compound, system, method, remark, "energy of molecular adsorption, with negative values meaning bound [eV]"
bare (100) face of TiN, "WF6 adsorbed on a full inhibitor layer of butanethiol (bound by BuSH → C4H9S* + ½ H2; 5.6 per nm²), simulation cell cross-section 1.78 nm²", rev-vdW-DF2//r2SCAN+rVV10, not checked against measurements; its electronic state is in doubt; the reference layer relaxed to a lower form, -0.41
"methylated amorphous SiO2 (a model of SiOCH), with 2.8 Si-CH3 and 1.4 OH per nm², carrying the product of O-H* + RuCpEt(CO)2 → O-RuEt(CO)2* + CpH", "H2 adsorbed, simulation cell cross-section 1.45 nm²", HSE06-D3(BJ)//r2SCAN+rVV10, not checked against measurements; one patch of a glass that a learned potential made; the adsorbed molecule has a nearly broken bond; the slab may have a lower form, -0.09
amorphous Si3N4 with 4.3 NH2 and 4.3 NH per nm², "tetrakis(dimethylamido)hafnium adsorbed on a full inhibitor layer of 2,2,6,6-tetramethyl-3,5-heptanedione (enol) (bound by Hthd + NH2* → C11H19O2* + NH3; 1.7 per nm²), less one molecule per cell,, 1.16 nm² cell", rev-vdW-DF2//r2SCAN+rVV10, not checked against measurements; one patch of a glass that a learned potential made; the reference layer relaxed to a lower form; the slab has a lower form, -0.93
clean (0001) facet of Ru, "(cyclopentadienyl)tris(dimethylamido)hafnium adsorbed on a full inhibitor layer of hexafluoroacetylacetone (enol) (bound by Hhfac → C5HO2F6* + ½ H2; 2.5 per nm²), simulation cell cross-section 1.57 nm²", rev-vdW-DF2//r2SCAN+rVV10, not checked against measurements, -0.70
bare Cu(111), "HfI4 adsorbed on a full inhibitor layer of 3-hexyne (bound by hexyne → C6H9* + ½ H2; 2.7 per nm²), less one molecule per cell,, 1.48 nm² cell", r2SCAN+rVV10, "not checked against measurements; the inhibitors move aside, over an unknown barrier", -2.72
amorphous Al2O3 film surface with an areal OH density of 7.2/nm², "bis(cyclopentadienyl)dihydridomolybdenum adsorbed on a full inhibitor layer of (dimethylamino)trimethylsilane (bound by SiMe3(NMe2) + H* → SiC3H9* + C2H7N; 2.7 per nm²), less one molecule per cell,, simulation cell cross-section 1.11 nm²", ωB97M-V//r2SCAN+rVV10, not checked against measurements; one patch of a glass that a learned potential made; the slab has a lower form, -1.00
"hydroxylated monoclinic HfO2(-111), with 2.3 terminal OH and 2.3 bridging OH per nm²", "HfCl4 adsorbed, 1.31 nm² cell", r2SCAN+rVV10, not checked against measurements, -3.03
amorphous TiO2 film surface with an areal OH density of 4.1/nm², "bis(ethylcyclopentadienyl)ruthenium adsorbed on a full inhibitor layer of pyridine (bound by pyridine + H* → C5H6N*; 1.4 per nm²), simulation cell cross-section 1.46 nm²", r2SCAN+rVV10, not checked against measurements; one patch of a glass that a learned potential made; the reference layer relaxed to a lower form, -0.98
bare Mo(110), "MoCl5 adsorbed on a full inhibitor layer of pinacolborane (bound by HBpin → BC6H12O2* + ½ H2; 2.6 per nm²), 1.54 nm² cell", r2SCAN+rVV10, "not checked against measurements; the adsorbed precursor is ionized, so this holds only at about one per cell", -2.23
amorphous Ta2O5 film surface with an areal OH density of 4.7/nm², "tricarbonyl(trimethylenemethane)ruthenium adsorbed on a full inhibitor layer of trimethoxy(propyl)silane (bound by Si(nPr)(OMe)3 + H* → SiC5H13O2* + CH4O; 1.6 per nm²), simulation cell cross-section 1.27 nm²", rev-vdW-DF2//r2SCAN+rVV10, not checked against measurements; one patch of a glass that a learned potential made; the slab has a lower form, -0.62
bare W(110), "H2O adsorbed on a full inhibitor layer of chlorotrimethylsilane (bound by SiMe3Cl → SiC3H9* + Cl*; 2.0 per nm²), 1.48 nm² cell", r2SCAN+rVV10, this method missed its lab check on layers' densities and losses; includes a rearrangement of the surface, -0.60
"hydroxylated m-ZrO2(-111), bridging OH coverage 4.5 nm⁻²", "tetrakis(dimethylamido)hafnium adsorbed on a full inhibitor layer of (dimethylamino)trimethylsilane (bound by SiMe3(NMe2) + H* → SiC3H9* + C2H7N; 3.0 per nm²), simulation cell cross-section 1.33 nm²", rev-vdW-DF2//r2SCAN+rVV10, not checked against measurements, -0.62
clean (0001) facet of Co, "HfCl4 adsorbed on a full inhibitor layer of (dimethylamino)trimethylsilane (bound by SiMe3(NMe2) → SiC5H14N* + ½ H2; 2.0 per nm²), simulation cell cross-section 1.47 nm²", r2SCAN+rVV10, not checked against measurements; it binds more strongly between the inhibitors, -0.63
amorphous WO3 with 4.1 OH per nm² (a model of tungsten's native oxide), "MoO2Cl2 adsorbed on a full inhibitor layer of ethanol (bound by EtOH + OH* → C2H5O* + H2O; 3.4 per nm²), 1.46 nm² cell", r2SCAN+rVV10, not checked against measurements; one patch of a glass that a learned potential made, -0.76
"Si(100)-(2×1), with one H on each dimer atom", "dichlorobis(cyclopentadienyl)hafnium adsorbed, 1.18 nm² cell", optB88-vdW//r2SCAN+rVV10, not checked against measurements, -0.73
amorphous InGaZnO4 with 6.9 OH per nm², "tricarbonyl(trimethylenemethane)ruthenium adsorbed on a full inhibitor layer of (dimethylamino)trimethylsilane (bound by SiMe3(NMe2) + H* → SiC3H9* + C2H7N; 3.4 per nm²), 1.16 nm² cell", HSE06-D3(BJ)//r2SCAN+rVV10, not checked against measurements; one patch of a glass that a learned potential made; the slab has a lower form, -0.46